InSnSb (space group P3m1); PBEsol with spin–orbit coupling; relative increase in electrical resistivity with temperature at 300 K 0.34 % per K; volume resistivity at 77 K 4.2 μΩ-cm; ρ_wire (8 nm, 300 K, best of three axes) 37 μΩ-cm; electronic mean free path λ at T = 300 K weighted by contribution to the current 8.1 nm; Drude lifetime τD at T = 300 K 6.4 fs; κe (Wiedemann–Franz, 300 K) 39 W/m·K
Rb2Au3 (space group Immm, orthorhombic); PBEsol with spin–orbit coupling; relative increase in electrical resistivity with temperature at 300 K 0.34 % per K; volume resistivity at 77 K 3.8 μΩ-cm; ρ_wire (8 nm, 300 K, best of three axes) 22 μΩ-cm; electronic mean free path λ at T = 300 K weighted by contribution to the current 17 nm; Drude lifetime τD at T = 300 K 19 fs; κe (Wiedemann–Franz, 300 K) 44 W/m·K
Sc2MgRh4In (space group P4/mmm, tetragonal); r²SCAN; relative increase in electrical resistivity with temperature at 300 K 0.37 % per K; volume resistivity at 77 K 1.1 μΩ-cm; ρ_wire (8 nm, 300 K, best of three axes) 23 μΩ-cm; electronic mean free path λ at T = 300 K weighted by contribution to the current 24 nm; Drude lifetime τD at T = 300 K 34 fs; κe (Wiedemann–Franz, 300 K) 95 W/m·K
HoNiSi2 (space group Cmcm, orthorhombic); r²SCAN; relative increase in electrical resistivity with temperature at 300 K 0.38 % per K; volume resistivity at 77 K 2.4 μΩ-cm; ρ_wire (8 nm, 300 K, best of three axes) 28 μΩ-cm; electronic mean free path λ at T = 300 K weighted by contribution to the current 8.5 nm; Drude lifetime τD at T = 300 K 11 fs; κe (Wiedemann–Franz, 300 K) 40 W/m·K
Ca2Ni7P4 (space group Pmn21, orthorhombic); GGA-PBEsol; relative increase in electrical resistivity with temperature at 300 K 0.39 % per K; volume resistivity at 77 K 10 μΩ-cm; ρ_wire (8 nm, 300 K, best of three axes) 57 μΩ-cm; electronic mean free path λ at T = 300 K weighted by contribution to the current 3.1 nm; Drude lifetime τD at T = 300 K 15 fs; κe (Wiedemann–Franz, 300 K) 8.5 W/m·K
TiP-type ZrAs (space group P63/mmc); r²SCAN; relative increase in electrical resistivity with temperature at 300 K 0.37 % per K; volume resistivity at 77 K 5.2 μΩ-cm; ρ_wire (8 nm, 300 K, best of three axes) 55 μΩ-cm; electronic mean free path λ at T = 300 K weighted by contribution to the current 7.7 nm; Drude lifetime τD at T = 300 K 15 fs; κe (Wiedemann–Franz, 300 K) 20 W/m·K
bcc vanadium; r²SCAN; relative increase in electrical resistivity with temperature at 300 K 0.37 % per K; volume resistivity at 77 K 4.1 μΩ-cm; ρ_wire (8 nm, 300 K, best of three axes) 32 μΩ-cm; electronic mean free path λ at T = 300 K weighted by contribution to the current 1.5 nm; Drude lifetime τD at T = 300 K 2.6 fs; κe (Wiedemann–Franz, 300 K) 26 W/m·K
Pd5B2 (space group C2/c); r²SCAN; relative increase in electrical resistivity with temperature at 300 K 0.38 % per K; volume resistivity at 77 K 3.1 μΩ-cm; ρ_wire (8 nm, 300 K, best of three axes) 34 μΩ-cm; electronic mean free path λ at T = 300 K weighted by contribution to the current 8.5 nm; Drude lifetime τD at T = 300 K 14 fs; κe (Wiedemann–Franz, 300 K) 38 W/m·K
Sn4As3 (space group R-3m, rhombohedral); r²SCAN; relative increase in electrical resistivity with temperature at 300 K 0.35 % per K; volume resistivity at 77 K 4.5 μΩ-cm; ρ_wire (8 nm, 300 K, best of three axes) 36 μΩ-cm; electronic mean free path λ at T = 300 K weighted by contribution to the current 8.7 nm; Drude lifetime τD at T = 300 K 8.4 fs; κe (Wiedemann–Franz, 300 K) 31 W/m·K
LaRh6Ge4 (space group P-6m2, hexagonal); r²SCAN; relative increase in electrical resistivity with temperature at 300 K 0.36 % per K; volume resistivity at 77 K 4.2 μΩ-cm; ρ_wire (8 nm, 300 K, best of three axes) 44 μΩ-cm; electronic mean free path λ at T = 300 K weighted by contribution to the current 9.3 nm; Drude lifetime τD at T = 300 K 18 fs; κe (Wiedemann–Franz, 300 K) 26 W/m·K
Y6In3O2 (space group I4/mmm, tetragonal); r²SCAN; relative increase in electrical resistivity with temperature at 300 K 0.36 % per K; volume resistivity at 77 K 13 μΩ-cm; ρ_wire (8 nm, 300 K, best of three axes) 74 μΩ-cm; electronic mean free path λ at T = 300 K weighted by contribution to the current 7.5 nm; Drude lifetime τD at T = 300 K 18 fs; κe (Wiedemann–Franz, 300 K) 9.7 W/m·K
Y5Zr3Ni16As12 (space group P-62m, hexagonal); GGA-PBEsol; relative increase in electrical resistivity with temperature at 300 K 0.36 % per K; volume resistivity at 77 K 29 μΩ-cm; ρ_wire (8 nm, 300 K, best of three axes) 89 μΩ-cm; electronic mean free path λ at T = 300 K weighted by contribution to the current 2.1 nm; Drude lifetime τD at T = 300 K 11 fs; κe (Wiedemann–Franz, 300 K) 3.9 W/m·K